Computed values

## reaction intermediate along the gas-phase insertion pathway from RhCl3 and SiHCl to Rh(SiHCl2)Cl2, singlet state, old and new bonds both present
ωB97X-D3(BJ) results
total Hirshfeld charge on the first reactant's atoms: -0.19 e

## reactant complex of the gas-phase ligand exchange Ni(tmeda)Cl2 + SiH2I2 → Ni(tmeda)ClI + SiH2ClI, triplet; tmeda: tetramethylethylenediamine
ωB97X-V results
total Hirshfeld charge on the first reactant's atoms: 0.03 e
net spin population on the first reactant's atoms: 1.98